Crystal & Space group & System & Method & Remark & Result \\
\hline
GeGaSbSe & P3m1 & - & r2SCAN+D3(BJ) & - & harmonic average of the effective mass of holes over crystal directions 0.244 m_0; modulus of rigidity (Hill average) 17.86 GPa; Hill Young's modulus E$_{H}$ 44.19 GPa; elastic tensor component C$_{11}$ 95.82 GPa; elastic tensor component C$_{12}$ 21.88 GPa \\
InPbAsSe & R3m & - & DFT-LDA & doubtful: the gap is so narrow that the bands may be inverted & harmonic average of the effective mass of holes over crystal directions 0.474 m_0 \\
MoLaN$_{3}$ & P2$_{1}$/m & -2% biaxial strain in the (001) plane & DFT (PBEsol) & - & harmonic average of the effective mass of holes over crystal directions 1.143 m_0; strain energy per atom 7.790 meV/atom; average in-plane stress (σ$_{xx}$ + σ$_{yy}$)/2 (tensile > 0) -3.568 GPa \\
K$_{2}$CaI$_{4}$ & C2/m & - & WC & - & harmonic average of the effective mass of holes over crystal directions 0.915 m_0 \\
C$_{6}$H$_{5}$PO$_{3}$ & P2$_{1}$/m & at 1 GPa & r2SCAN+D3(BJ) & doubtful & harmonic average of the effective mass of holes over crystal directions 2.769 m_0 \\
CI$_{3}$F & Pnma & at 6 GPa & DFT-LDA & doubtful & harmonic average of the effective mass of holes over crystal directions 0.799 m_0 \\
In$_{2}$Te$_{2}$S$_{3}$ & C2/m & - & optB86b-vdW & - & harmonic average of the effective mass of holes over crystal directions 0.240 m_0 \\
wurtzite-kesterite ZnAg$_{2}$SiS$_{4}$ & - & - & DFT (PBEsol) & - & harmonic average of the effective mass of holes over crystal directions 0.780 m_0 \\
HgPb$_{2}$SSe$_{2}$ & Cmc2$_{1}$ & - & DFT (PBEsol) & doubtful: the gap is so narrow that the bands may be inverted & harmonic average of the effective mass of holes over crystal directions 0.282 m_0 \\
Mg3STe2 & Imm2 & - & EV93 & - & harmonic average of the effective mass of holes over crystal directions 0.745 m_0 \\
C$_{13}$H$_{6}$Se$_{12}$ & P$\bar{1}$ & - & r2SCAN+D3(BJ) & - & harmonic average of the effective mass of holes over crystal directions 0.903 m_0 \\
double perovskite GdBa$_{2}$SbO$_{6}$ & - & - & GAM & doubtful & harmonic average of the effective mass of holes over crystal directions 1.467 m_0 \\
VCu$_{2}$NaSe$_{4}$ & P$\bar{4}$2m & - & vdW-DF3-opt1 & doubtful & harmonic average of the effective mass of holes over crystal directions 0.666 m_0 \\
Ag$_{3}$PSe$_{4}$ & Pmn2$_{1}$ & +3% biaxial strain in the (001) plane & DFT (PBEsol) & doubtful: the gap is so narrow that the bands may be inverted & harmonic average of the effective mass of holes over crystal directions 0.802 m_0 \\
germanium diselenide & P4$_{1}$2$_{1}$2 & - & DFT (PBEsol) & - & harmonic average of the effective mass of holes over crystal directions 0.594 m_0 \\
ScInGaAlAs4 & Pm & - & GLLB-SC & - & harmonic average of the effective mass of holes over crystal directions 0.181 m_0 \\
C$_{28}$H$_{30}$O$_{2}$S$_{2}$ & P$\bar{1}$ & at 1.5 GPa & SCC-DFTB+LJ (tight binding) & doubtful & harmonic average of the effective mass of holes over crystal directions 4.558 m_0 \\
TaYMgSrO$_{6}$ & F$\bar{4}$3m & - & optB86b-vdW & - & harmonic average of the effective mass of holes over crystal directions 1.150 m_0 \\
MnRb$_{2}$Br$_{4}$ & Fmmm & -1% uniaxial strain along [001] & r2SCAN meta-GGA & - & harmonic average of the effective mass of holes over crystal directions 1.692 m_0; largest local magnetic moment (spin contribution) 4.467 μB; strain energy per atom 0.351 meV/atom; σ (uniaxial, tension positive) -0.314 GPa \\
K5AgAs2 & R-3m & on the lattice of Rb5AgAs2 & r2SCAN meta-GGA & doubtful & harmonic average of the effective mass of holes over crystal directions 1.193 m_0 \\
LGSe & Ibam & - & r2SCAN+D3(BJ) & - & harmonic average of the effective mass of holes over crystal directions 0.527 m_0 \\
NaLaSi2O6 & P4/mmm & - & revTPSS & - & harmonic average of the effective mass of holes over crystal directions 1.127 m_0 \\
C4H20B4Cl2P2O6 & P-1 & - & DFT-LDA & doubtful & harmonic average of the effective mass of holes over crystal directions 3.621 m_0 \\
Sn3S4Se2 & - & sheet, +3% biaxial strain in its plane & r2SCAN meta-GGA & - & harmonic average of the effective mass of holes over crystal directions 0.463 m_0; strain energy per atom 19.19 meV/atom; average in-plane stress σ$_{2D}$ (+ tensile, − compressive) 2.429 N/m \\